Computed values

PET-OMat-S (machine-learned potential) run on WRh2Al in P4/mmm, (100)-plane biaxial strain: +1% finished: volume = 14.4 Å³ per atom
PET-MAD-S 1.6+D3(BJ) (machine-learned potential) run on Ga6Al2Se5S3 in P3m1, (0001)-plane biaxial strain: +3% finished: volume = 24.3 Å³ per atom